Relaxed structures from a DFT study of interstitial Au in GaAl7N8 (Cm)

They can include metastable forms and reference structures, such as a clean host or a free molecule. Learned potentials proposed many of the starting structures, and made any amorphous part.

A periodic cell (Al56AuGa8N64, charge -1), relaxed in r2SCAN with forces of up to 0.18 eV/Å left:
129
Lattice="-10.0192 -6.2314 0.0014 10.0192 -6.2314 -0.0014 -0.0004 -6.2314 10.7936" pbc="T T T"
Ga 0.02 -6.234 -0.001
N -1.892 -3.108 -0.001
Al 0.021 -9.409 0.095
N 0.985 -10.957 0.676
Al 2.778 -10.937 0.723
Al -2.75 -10.931 0.8
N 5.411 -4.708 0.774
Al -7.517 -7.782 0.882
N -4.376 -7.779 0.921
Al -2.49 -7.802 0.903
N 0.644 -7.807 0.902
Al 2.515 -7.799 0.884
Al 7.558 -7.761 0.904
N 5.668 -7.727 0.911
N -4.399 -4.708 0.917
Al -2.48 -4.667 0.902
Al 2.548 -4.688 0.911
N 0.631 -4.639 0.915
N 0.609 -1.58 0.913
Au -1.034 -10.219 2.303
N 3.162 -7.768 2.644
Al 0.038 -13.979 2.705
N -2.957 -10.96 2.733
Al -4.871 -10.933 2.714
N 3.059 -10.909 2.693
Al 1.035 -10.846 2.654
Al 0.028 -7.901 2.7
N -6.898 -7.804 2.658
Al -5.024 -7.764 2.681
Al 5.017 -7.804 2.672
N 8.134 -7.758 2.712
N -1.963 -7.74 2.725
Al -4.996 -4.675 2.696
Al 0.026 -4.678 2.693
N 3.147 -4.691 2.697
N -1.891 -4.643 2.694
N 0.642 -3.107 3.544
Al -2.656 -12.507 3.632
N 0.769 -12.488 3.613
Al -7.457 -9.377 3.582
N 5.595 -9.368 3.588
Al 7.524 -9.329 3.579
N -4.409 -6.206 3.56
Al -2.491 -6.192 3.596
N 0.593 -6.244 3.575
Al 2.514 -6.233 3.574
Al 2.627 -12.577 3.66
Al -2.749 -9.281 3.674
N -4.611 -9.232 3.685
Al 2.763 -9.222 3.706
N 5.475 -6.374 3.667
N 0.97 -9.193 3.754
N 3.115 -12.475 5.438
N -1.886 -12.444 5.366
Al 0.029 -12.433 5.351
N -6.969 -9.35 5.427
Ga -10.006 -9.336 5.378
Al -5.081 -9.33 5.449
N -1.959 -9.336 5.392
Ga 0.016 -9.349 5.38
Al 5.108 -9.341 5.438
N 8.065 -9.335 5.382
Ga -4.96 -6.234 5.424
N -1.898 -6.227 5.393
Al 0.021 -6.243 5.378
N 2.997 -6.241 5.416
N 3.237 -9.347 5.489
Ga 4.939 -6.257 5.45
Al -2.467 -13.992 6.294
N 0.603 -13.966 6.31
Al 2.488 -14.026 6.32
Al -7.55 -10.909 6.316
N -4.413 -10.871 6.315
Al -2.512 -10.902 6.279
N 0.647 -10.934 6.311
Al 2.544 -10.901 6.31
N 5.677 -10.882 6.333
Al 7.56 -10.906 6.302
N -4.378 -7.825 6.338
Al -2.485 -7.782 6.309
N 0.601 -7.76 6.337
Al 2.489 -7.804 6.314
N 5.671 -7.81 6.345
N 0.584 -4.701 6.32
Al 0.009 -17.132 8.113
Al -5.001 -14.019 8.088
N -1.879 -14.01 8.077
Al 0.01 -14.027 8.101
N 3.113 -14.031 8.094
N -6.901 -10.906 8.102
Al -4.996 -10.907 8.097
N -1.884 -10.905 8.071
Al 0.012 -10.91 8.076
N 3.117 -10.912 8.105
Al 5.018 -10.906 8.095
N 8.129 -10.906 8.092
Al -5.004 -7.798 8.094
N -1.889 -7.781 8.097
Al 0.002 -7.787 8.095
N 3.117 -7.8 8.09
N 0.615 -12.46 8.941
N -4.348 -9.352 8.934
N 5.626 -9.338 8.923
N 0.633 -6.246 8.934
Al -2.496 -15.564 8.955
N 0.594 -15.572 9.01
Al 2.492 -15.58 8.992
Al -7.492 -12.478 8.982
N -4.374 -12.462 8.97
Al -2.477 -12.461 8.97
Al 2.502 -12.472 8.982
N 5.604 -12.478 8.969
Al 7.51 -12.462 8.974
N 0.585 -9.352 8.981
Al 2.485 -9.351 8.976
Al -2.459 -9.347 8.979
N -1.963 -15.577 10.732
N 3.173 -15.535 10.748
N -6.782 -12.545 10.736
Al 4.946 -12.492 10.739
Ga 4.944 -9.314 10.739
Ga 0.023 -18.67 10.785
Al -4.916 -12.501 10.764
N -1.952 -12.458 10.784
N 3.067 -12.488 10.765
N 8.069 -12.442 10.77
Ga -4.924 -9.31 10.766
Al 0.025 -9.349 10.793
N 3.003 -9.339 10.77

A periodic cell (Al56AuGa8N64, charge -1), relaxed in r2SCAN with forces of up to 0.12 eV/Å left:
129
Lattice="-10.0192 -6.2314 0.0014 10.0192 -6.2314 -0.0014 -0.0004 -6.2314 10.7936" pbc="T T T"
Ga -0.062 -12.444 0.048
N -1.8 -9.356 0.049
Al 0.076 -9.351 0.03
N -6.977 -6.2 0.039
N -1.855 -6.232 0.043
Ga 0.069 -6.234 0.027
N 8.012 -6.228 0.002
N 2.987 -3.158 0.037
N -1.951 -3.126 0.014
Al -0.054 -3.143 0.041
Al -2.526 -10.892 0.899
N 0.631 -10.873 0.944
Al 2.516 -10.897 0.928
Al -7.545 -7.791 0.905
N -4.323 -7.761 0.949
Al -2.453 -7.797 0.908
N 0.667 -7.824 0.935
Al 2.55 -7.791 0.909
N 5.6 -7.763 0.92
Al 7.487 -7.796 0.901
N -4.413 -4.742 0.907
Al -2.528 -4.688 0.899
Al 2.514 -4.698 0.93
N 5.609 -4.687 0.911
N 0.625 -4.648 0.945
N 0.576 -1.596 0.922
N -1.898 -10.902 2.685
Al 0.004 -10.905 2.69
N 3.124 -10.901 2.714
N -6.903 -7.789 2.693
Al -5.002 -7.791 2.678
N -1.871 -7.797 2.706
Al 0.025 -7.795 2.704
N 3.121 -7.788 2.707
Al 5.018 -7.79 2.704
N 8.116 -7.795 2.695
Al -5.005 -4.683 2.683
N -1.903 -4.675 2.685
Al -0.002 -4.676 2.691
N 3.123 -4.695 2.715
Al 5.015 -4.679 2.686
Al -0.001 -1.561 2.696
N 0.64 -9.365 3.533
N -4.395 -6.237 3.545
N 0.643 -3.118 3.536
Al -2.488 -12.454 3.572
N 0.611 -12.467 3.575
Al 2.515 -12.464 3.578
Al -7.478 -9.353 3.581
Al 2.534 -9.351 3.598
N 5.606 -9.354 3.594
Al 7.503 -9.36 3.566
N -4.426 -9.349 3.581
Al -2.529 -9.349 3.566
Al -2.507 -6.237 3.57
N 0.601 -6.218 3.568
Al 2.504 -6.235 3.596
N 5.64 -6.232 3.563
Ga -0.067 -9.385 5.332
N 8.129 -9.383 5.344
Al -0.062 -6.207 5.332
N 3.055 -12.464 5.388
N -1.837 -12.431 5.352
Al 0.058 -12.444 5.368
N -6.907 -9.353 5.391
N -2.006 -9.372 5.355
Al -4.99 -9.349 5.384
N 3.12 -9.32 5.398
Al 5.03 -9.32 5.414
N 3.066 -6.265 5.396
Ga 5.02 -6.271 5.421
Ga -5 -6.235 5.383
N -1.951 -6.207 5.357
Ga 0.052 -3.145 5.365
N 0.416 -7.762 6.129
Al -2.351 -14.019 6.15
Al 2.317 -7.799 6.205
N 0.607 -13.993 6.305
Al 2.521 -14.028 6.293
Al -7.477 -10.927 6.297
N -4.405 -10.884 6.302
Al -2.515 -10.914 6.274
N 0.653 -10.927 6.291
Al 2.542 -10.884 6.298
N 5.613 -10.868 6.303
Al 7.504 -10.906 6.273
N -4.378 -7.824 6.301
Al -2.455 -7.787 6.291
N 5.809 -7.828 6.255
N 0.652 -4.729 6.289
N 8.191 -10.959 8.009
N -1.83 -10.865 8.012
N 2.078 -7.817 7.987
Al 0.013 -4.671 8.048
Al -3.977 -14.031 8.134
N -1.95 -14.018 8.082
Al 0.018 -14.021 8.082
N 3.115 -14.03 8.084
N -6.908 -10.903 8.104
Al -4.963 -10.901 8.1
Al 0.013 -10.92 8.052
N 3.113 -10.912 8.104
Al 5.053 -10.911 8.102
Al -4.988 -7.793 8.078
N -1.851 -7.788 8.074
Al 0.157 -7.792 8.064
N 0.616 -12.482 8.941
N -4.366 -9.323 8.936
Au 3.984 -7.801 8.909
N 0.577 -15.566 8.978
Al 2.51 -15.574 8.981
Al 2.536 -12.477 8.986
N 5.617 -12.491 8.973
Al 7.545 -12.485 8.955
Al -7.712 -12.378 9.011
Al -2.293 -12.312 9.047
N -4.088 -12.237 9.02
N 5.969 -9.584 8.984
Al 2.28 -9.453 9.014
Al -2.445 -9.33 8.962
N 0.459 -6.127 9.034
Al -2.256 -15.729 9.05
N 0.425 -9.465 9.071
Ga -4.992 -15.518 10.706
Al -4.986 -12.54 10.698
N 3.055 -15.58 10.782
N 3.112 -12.471 10.788
Al 5.032 -12.452 10.775
Ga -4.994 -9.372 10.771

A periodic cell (Al28AuGa4N32, charge -2, atomic moments summing to 0.6 μB), relaxed in r2SCAN with forces of up to 0.23 eV/Å left:
65
Lattice="-5.0094 -6.2314 -5.3961 5.0094 -6.2314 5.3961 -5.0098 -6.2314 5.3975" pbc="T T T"
Al -4.995 -7.787 -2.738
N -4.378 -6.203 -1.999
Al -2.527 -6.21 -1.881
N -4.399 -9.343 -1.838
Al -2.451 -9.328 -1.783
Ga -0.307 -6.453 -0.201
Al -4.584 -6.297 -0.08
N -2.132 -2.929 -0.063
Ga -0.031 -12.457 0.011
N -1.976 -12.393 -0.014
Ga -5.026 -9.321 0.026
N -1.924 -9.308 0.041
Al -0.019 -9.279 0.012
N -2.561 -6.219 -0.016
Al -0.206 -3.085 -0.031
N -6.932 -12.447 0.079
Al -5.036 -12.413 0.07
N -6.952 -9.282 0.064
N -0.549 -4.665 0.818
Al -7.521 -10.854 0.917
N -4.398 -10.896 0.94
Al -2.513 -10.86 0.906
N 0.608 -10.844 0.877
Al -2.423 -4.588 0.918
N 0.599 -1.645 0.88
N 0.663 -7.869 0.992
N -4.389 -7.842 1.02
Al -2.542 -7.808 0.96
Al 0.004 -10.863 2.65
N -6.919 -14.007 2.683
N -1.866 -13.999 2.664
N -6.872 -10.862 2.713
Al -4.964 -10.862 2.724
N -1.877 -10.84 2.683
N -1.888 -7.761 2.733
Al 0.004 -7.75 2.717
Al -5.013 -13.942 2.774
Al -4.995 -7.777 2.752
Al -0.228 -4.632 2.758
N -2.129 -4.612 2.876
N -4.254 -12.382 3.509
N 0.633 -9.325 3.51
Al 2.5 -9.273 3.536
Al 2.509 -6.107 3.493
Al -2.359 -12.417 3.608
Al -2.484 -9.338 3.65
N -4.334 -6.273 3.622
N -4.345 -15.43 3.672
Al -2.507 -15.446 3.685
N -4.403 -9.333 3.662
Al -2.487 -6.247 3.685
N 0.505 -6.196 3.681
N -1.461 -12.567 5.226
N -1.785 -9.297 5.381
Ga 0.165 -9.188 5.353
Al -2.413 -13.841 6.32
Al -2.502 -7.833 6.3
Al 2.459 -7.669 6.31
Al -1.463 -10.934 6.361
N 0.514 -10.84 6.375
N 0.598 -7.662 6.392
Au -3.575 -11.566 6.59
N -1.85 -13.966 8.129
N -1.546 -10.79 8.344
Al 0.286 -10.834 8.281

A periodic cell (Al56AuGa8N64, charge -2, atomic moments summing to 0.6 μB), relaxed in r2SCAN with forces of up to 0.19 eV/Å left:
129
Lattice="-10.0192 -6.2314 0.0014 10.0192 -6.2314 -0.0014 -0.0004 -6.2314 10.7936" pbc="T T T"
N -1.967 -9.367 0.011
N 3.076 -9.338 0.002
Ga 5.028 -9.339 0.015
Ga -10.01 -6.235 0.015
N -6.897 -6.232 0.013
Al -4.948 -6.192 0.015
N 8.049 -6.197 0.003
N -0.453 -4.619 0.815
Al -2.515 -10.894 0.911
N 0.605 -10.885 0.91
Al 2.511 -10.889 0.9
Al -7.49 -7.814 0.9
Al -2.552 -7.803 0.924
Al 7.517 -7.759 0.925
Al 2.577 -7.721 0.944
N -4.368 -4.67 0.938
N 5.541 -4.706 0.93
Al -2.358 -4.632 0.889
N 0.619 -1.625 0.902
N 0.67 -8.001 1.043
N 5.666 -7.76 0.973
N -4.43 -7.749 0.972
Al 3.373 -4.727 0.962
Au 1.346 -5.582 1.238
N -1.906 -10.889 2.703
Al 0.017 -10.895 2.69
N 3.111 -10.908 2.703
N -6.927 -7.788 2.714
Al -5.03 -7.789 2.732
N -1.898 -7.768 2.704
Al 0.006 -7.803 2.749
Al 5.038 -7.777 2.733
N 8.155 -7.804 2.709
Al -4.984 -4.659 2.698
Al 0.032 -1.589 2.693
Al -4.793 -10.878 2.849
N 3.187 -7.818 2.757
N -2.075 -4.658 2.841
Al -0.209 -4.651 2.759
N 3.426 -4.585 2.903
Al 2.481 -6.178 3.454
Al -2.415 -12.477 3.617
N 0.585 -12.468 3.595
Al 2.496 -12.454 3.59
Al -7.479 -9.363 3.607
N 0.624 -9.369 3.603
N -4.315 -9.275 3.65
Al -2.451 -9.306 3.619
Al 2.534 -9.342 3.601
N 5.581 -9.331 3.628
Al 7.455 -9.322 3.635
N 5.74 -6.258 3.598
N -4.434 -6.237 3.58
Al -2.544 -6.239 3.641
N 0.626 -3.146 3.563
N 0.506 -6.245 3.693
Ga -0.007 -15.573 5.405
Al 0.023 -12.462 5.417
N 3.031 -12.455 5.401
Ga 4.985 -12.455 5.408
N -1.878 -12.449 5.414
N -6.919 -9.327 5.418
Al -5.014 -9.332 5.405
N -1.938 -9.338 5.417
Ga 0.011 -9.345 5.424
N 3.095 -9.349 5.414
Al 4.991 -9.336 5.402
N 8.058 -9.326 5.413
N -1.932 -6.232 5.437
Al -0.024 -6.238 5.447
N 3.031 -6.227 5.359
Ga 4.972 -6.224 5.379
Al -2.513 -14.002 6.294
N 0.6 -13.995 6.332
Al 2.485 -14.021 6.309
Al -7.523 -10.906 6.282
N -4.401 -10.865 6.307
Al -2.504 -10.899 6.301
N 0.615 -10.929 6.331
Al 2.504 -10.894 6.319
N 5.626 -10.857 6.309
Al 7.517 -10.892 6.306
N -4.4 -7.815 6.32
Al -2.511 -7.781 6.311
N 0.618 -7.758 6.344
Al 2.501 -7.777 6.288
N 5.609 -7.807 6.306
N 0.606 -4.704 6.323
N -1.926 -13.997 8.065
N 3.117 -14.028 8.065
Al 5 -14.008 8.085
Al -9.982 -10.902 8.101
N -6.935 -10.903 8.083
Al -5.053 -10.889 8.074
N -1.92 -10.9 8.098
Al -0.003 -10.896 8.108
N 3.156 -10.885 8.088
Al 5.043 -10.898 8.085
N 8.16 -10.883 8.089
N -1.868 -7.783 8.071
Al 0.024 -7.798 8.108
N 3.091 -7.805 8.096
Al 4.979 -7.785 8.068
Al -0.007 -14.008 8.152
N -4.503 -12.453 8.949
Al -2.62 -12.463 8.936
N 5.721 -12.456 8.909
N 0.701 -12.419 8.865
N -4.432 -9.339 8.927
N 5.672 -9.328 8.912
Al -2.459 -15.554 8.978
N 0.622 -15.602 8.98
Al 2.516 -15.566 8.999
Al -7.484 -12.464 9.006
Al 2.573 -12.457 8.973
Al 7.588 -12.455 8.955
Al 2.505 -9.37 9.017
Al -2.551 -9.314 8.951
N 0.601 -9.345 9.006
N 0.625 -6.239 8.966
Ga -0.336 -12.78 10.536
N 3.424 -12.593 10.599
Ga -4.919 -15.481 10.729
Al 5.218 -12.557 10.7
N -2.289 -12.515 10.73
Al -0.159 -9.309 10.741
N -2.061 -9.181 10.696
Al -0.025 -15.545 10.769
N 3.168 -9.339 10.78

A periodic cell (Al56AuGa8N64, charge -2, atomic moments summing to 0.5 μB), relaxed in r2SCAN:
129
Lattice="-10.0192 -6.2314 0.0014 10.0192 -6.2314 -0.0014 -0.0004 -6.2314 10.7936" pbc="T T T"
Al 0.034 -9.378 0.012
Ga 0.018 -6.229 -0.001
Al 0.029 -3.095 0.001
Ga -0.055 -12.351 0.206
Al 2.8 -10.889 0.714
N 1.017 -10.789 0.688
N 5.377 -4.695 0.726
Al -2.748 -10.922 0.805
Al -7.514 -7.767 0.889
N -4.345 -7.777 0.905
Al -2.457 -7.825 0.903
N 0.613 -7.832 0.915
Al 2.505 -7.795 0.877
Al 7.539 -7.759 0.897
N 5.652 -7.722 0.905
N -4.388 -4.701 0.909
Al -2.472 -4.669 0.9
Al 2.544 -4.67 0.895
N 0.627 -4.635 0.911
N 0.634 -1.584 0.918
Au -1.002 -11.055 2.56
N -3.092 -10.939 2.648
N -6.839 -7.812 2.64
N 3.163 -7.745 2.628
Al -0.004 -13.874 2.692
Al -4.925 -10.906 2.694
Al 1.137 -10.86 2.675
N 3.105 -10.902 2.697
Al 0.031 -7.856 2.718
Al -4.976 -7.784 2.676
N -1.897 -7.792 2.704
Al 5.018 -7.803 2.664
N 8.066 -7.814 2.714
Al -4.97 -4.68 2.694
N -1.892 -4.673 2.693
Al 0.022 -4.654 2.693
N 3.121 -4.668 2.693
N 0.617 -3.08 3.529
Al -2.703 -12.512 3.611
Al -2.615 -9.371 3.58
N 5.579 -9.372 3.595
Al 7.511 -9.361 3.583
Al -7.487 -9.341 3.574
N -4.379 -6.213 3.553
Al -2.464 -6.238 3.582
N 0.596 -6.224 3.578
Al 2.518 -6.217 3.571
N 0.934 -12.602 3.736
Al 2.73 -12.602 3.687
N -4.551 -9.222 3.685
N 0.967 -9.178 3.663
Al 2.773 -9.194 3.691
N 5.43 -6.37 3.673
Ga 0.01 -9.374 5.316
N -1.902 -12.463 5.37
Al 0.038 -12.439 5.352
Ga -10.006 -9.323 5.367
N -6.96 -9.341 5.418
Al -5.053 -9.325 5.423
N -1.956 -9.348 5.385
Al 5.099 -9.337 5.438
N 8.063 -9.342 5.383
Ga -4.914 -6.234 5.432
N -1.892 -6.233 5.387
Al 0.024 -6.243 5.384
N 2.986 -6.228 5.417
N 3.182 -12.46 5.471
N 3.222 -9.33 5.48
Ga 4.93 -6.249 5.459
Al -2.475 -14.003 6.298
N 0.603 -13.97 6.327
Al 2.491 -14.011 6.305
Al -7.551 -10.894 6.317
N -4.414 -10.869 6.319
Al -2.509 -10.906 6.272
N 0.653 -10.93 6.304
Al 2.547 -10.896 6.302
N 5.685 -10.867 6.335
Al 7.565 -10.905 6.299
N -4.361 -7.833 6.337
Al -2.474 -7.802 6.291
N 0.596 -7.772 6.329
Al 2.478 -7.792 6.317
N 5.659 -7.809 6.348
N 0.583 -4.698 6.322
Al 0.007 -17.147 8.125
Al -5.006 -14.011 8.092
N -1.884 -14.017 8.09
Al 0.004 -14.015 8.09
N 3.11 -14.024 8.083
N -6.908 -10.9 8.106
Al -5.001 -10.902 8.096
N -1.884 -10.91 8.071
Al 0.011 -10.896 8.068
N 3.113 -10.889 8.101
Al 5.016 -10.896 8.092
N 8.127 -10.905 8.088
Al -5.008 -7.796 8.077
N -1.889 -7.783 8.079
Al 0 -7.76 8.114
N 3.108 -7.779 8.096
N 0.613 -12.452 8.94
N 5.58 -12.476 8.94
Al 7.491 -12.471 8.946
N -4.343 -9.347 8.923
N 5.638 -9.327 8.92
Al -2.484 -15.576 8.977
N 0.596 -15.557 8.978
Al 2.496 -15.566 8.98
Al -7.528 -12.462 9.006
N -4.376 -12.456 8.969
Al -2.48 -12.461 8.97
Al 2.502 -12.46 8.968
Al -2.452 -9.341 8.969
N 0.579 -9.343 8.979
Al 2.474 -9.333 8.973
N 0.607 -6.226 9.007
N 3.199 -15.5 10.725
N -6.786 -12.514 10.749
Al 4.942 -12.488 10.719
N 7.98 -12.458 10.72
Ga 4.935 -9.3 10.725
N -1.904 -15.611 10.77
Al -4.913 -12.496 10.766
N -1.947 -12.465 10.781
N 3.048 -12.483 10.756
Ga -4.906 -9.298 10.756
N -1.892 -9.343 10.786
N 3 -9.316 10.758

A periodic cell (Al28AuGa4N32, charge -2, atomic moments summing to 0.5 μB), relaxed in r2SCAN with forces of up to 0.18 eV/Å left:
65
Lattice="-5.0094 -6.2314 -5.3961 5.0094 -6.2314 5.3961 -5.0098 -6.2314 5.3975" pbc="T T T"
Al -4.996 -7.761 -2.678
N -4.367 -9.329 -1.859
Al -2.481 -9.33 -1.793
N -4.436 -6.165 -1.816
Al -2.47 -6.122 -1.819
Ga -0.006 -12.457 0.014
N -6.89 -12.403 0.036
N -6.968 -9.332 0.005
Ga -5.032 -9.329 -0.033
N -1.868 -9.332 0.004
Al 0.033 -9.33 0.039
N -1.949 -6.151 -0.026
Ga -0.005 -6.203 0.012
N -1.483 -3.1 0.207
N -4.345 -10.911 0.785
Al -2.504 -10.929 0.8
N -4.341 -7.748 0.781
Al -2.502 -7.733 0.796
N 0.57 -7.781 0.949
Al -2.463 -4.577 0.872
N 0.573 -10.878 0.952
Al -7.501 -10.816 1.049
N 0.703 -4.73 0.998
N 0.7 -1.468 0.999
N -6.517 -11.057 2.637
N -2.196 -11.065 2.613
Al -4.659 -11.043 2.616
Al -4.644 -7.614 2.614
N -2.197 -7.595 2.613
N -1.873 -14.045 2.709
Al -0.24 -10.932 2.656
Al -0.24 -7.728 2.655
Al 0.016 -4.663 2.717
N -1.871 -4.617 2.71
N -6.898 -13.989 2.77
Al -5.011 -14.01 2.763
N -0.63 -9.332 3.47
Au 1.505 -9.316 3.539
N -4.404 -15.564 3.631
Al -2.504 -15.562 3.607
N -4.326 -12.546 3.648
Al -6.35 -9.324 3.63
N -4.405 -9.33 3.601
Al -2.424 -9.331 3.592
N 0.57 -6.259 3.581
Al 2.539 -6.312 3.575
Al -2.489 -12.562 3.651
N -4.324 -6.111 3.652
Al -2.488 -6.097 3.654
N -1.883 -12.49 5.43
Al 0.008 -12.428 5.394
Ga -0.07 -9.33 5.425
N 3.059 -6.277 5.37
Al 0.01 -6.232 5.396
Al -4.637 -9.33 5.585
N -2.163 -9.33 5.552
Al 2.542 -7.853 6.265
Al -2.491 -14.08 6.449
Al -2.456 -10.966 6.377
N 0.602 -10.943 6.391
Al -2.459 -7.695 6.377
N 0.598 -7.716 6.395
N -1.493 -13.827 8.026
N -1.89 -10.903 8.167
Al -0.003 -10.884 8.155

A periodic cell (Al56AuGa8N64, charge -2, atomic moments summing to 0.5 μB), relaxed in r2SCAN:
129
Lattice="-10.0192 -6.2314 0.0014 10.0192 -6.2314 -0.0014 -0.0004 -6.2314 10.7936" pbc="T T T"
Al -0.032 -9.347 0.026
N 3.091 -9.348 0.008
N 3.071 -6.276 0.023
Al 4.966 -6.257 0
N -6.949 -6.186 0.026
Al -5.055 -6.206 0
Ga -4.992 -3.116 0.008
Al 0.046 -3.115 0
N 3.014 -3.116 0.002
Al -2.584 -10.939 0.84
Al -2.586 -7.755 0.838
N 0.563 -10.896 0.904
Al -7.501 -7.761 0.925
N 0.564 -7.797 0.906
N 5.728 -7.756 0.864
Al 7.591 -7.79 0.871
N -4.471 -7.747 0.891
N -4.292 -4.708 0.865
Al -2.428 -4.672 0.872
Al 2.519 -4.702 0.924
N 5.549 -4.716 0.89
N 0.614 -4.644 0.929
N 0.613 -1.586 0.93
Al 2.478 -10.813 1.048
Al 2.481 -7.879 1.043
N -2.112 -11.078 2.576
N 3.438 -11.091 2.647
Al -0.222 -10.95 2.627
Al -0.229 -7.739 2.626
N -2.115 -7.616 2.575
N 3.439 -7.602 2.641
Al 5.231 -7.647 2.63
Al -4.788 -4.816 2.631
Al -4.977 -10.904 2.717
Al -9.999 -7.788 2.71
N -6.901 -7.793 2.722
Al -4.976 -7.792 2.717
N 8.12 -7.82 2.707
Al 0.019 -4.671 2.708
N 3.118 -4.672 2.721
N -1.901 -4.642 2.708
N -0.625 -9.346 3.453
Au 1.467 -9.338 3.516
Al -2.48 -12.487 3.629
N 0.586 -12.447 3.572
Al 2.533 -12.422 3.584
Al -7.475 -9.348 3.606
N -4.404 -9.347 3.6
Al -2.436 -9.347 3.563
N 5.586 -9.347 3.619
Al 7.539 -9.347 3.601
N -4.33 -6.269 3.643
Al 2.53 -6.277 3.584
Al -2.482 -6.206 3.629
N 0.581 -6.244 3.572
N 5.69 -6.194 3.642
N 0.632 -3.114 3.567
Al 3.611 -9.347 3.659
N -1.854 -12.441 5.411
Al 0.047 -12.426 5.394
N 3.049 -12.447 5.408
Ga 4.998 -12.449 5.425
Ga -9.996 -9.346 5.402
N -6.9 -9.348 5.412
Al -4.967 -9.347 5.4
Ga -0.097 -9.341 5.41
N 8.058 -9.347 5.41
N -1.856 -6.252 5.411
Al 0.046 -6.265 5.395
N 3.048 -6.25 5.406
Ga 4.997 -6.245 5.425
N -2.105 -9.346 5.518
N 3.477 -9.352 5.634
Al 5.287 -9.348 5.602
Al -2.411 -13.975 6.333
N 0.621 -13.985 6.32
Al 2.523 -14.02 6.309
Al -7.497 -10.908 6.309
N -4.432 -10.89 6.347
Al -2.539 -10.912 6.334
Al 7.608 -10.95 6.332
Al 2.53 -10.848 6.28
Al 2.523 -7.852 6.271
N -4.432 -7.804 6.347
Al -2.539 -7.78 6.335
N 0.62 -4.706 6.32
N 0.624 -10.936 6.36
N 5.75 -10.946 6.388
N 0.618 -7.75 6.367
N 5.749 -7.749 6.387
Al -5.015 -14.013 8.114
N -1.861 -14.018 8.12
Al 0.033 -14.016 8.114
N 3.102 -14.031 8.11
Al 4.997 -14.025 8.114
Al -9.987 -10.909 8.116
N -6.918 -10.896 8.111
Al -5.023 -10.901 8.114
N -1.9 -10.918 8.113
Al 0.002 -10.909 8.104
N 3.114 -10.916 8.116
Al 5.006 -10.913 8.114
N 8.158 -10.908 8.12
N -1.902 -7.776 8.114
Al 0 -7.783 8.108
N 3.112 -7.78 8.112
Al -2.485 -15.578 8.991
N 0.6 -15.578 9.015
Al 2.503 -15.579 9.025
Al -7.501 -12.457 9.017
N -4.429 -12.458 9.005
Al -2.522 -12.458 8.983
N 0.635 -12.456 8.952
Al 2.519 -12.47 9.016
N 5.591 -12.468 9.005
Al 7.497 -12.467 8.983
N -4.375 -9.348 8.958
Al -2.479 -9.347 8.99
N 0.595 -9.347 8.994
Al 2.497 -9.347 8.983
N 5.634 -9.347 8.952
N 0.634 -6.237 8.954
N -1.948 -12.452 10.746
N 8.07 -12.474 10.746
N -1.951 -15.578 10.792
Ga 0.002 -12.463 10.771
N -1.849 -9.347 10.78
Ga 4.958 -9.347 10.78
Ga 0.001 -6.229 10.772
